First-principles data

At the DFT (PBEsol) level, In4AsN2P (space group Cm) shows a volume of 21 Å³/atom.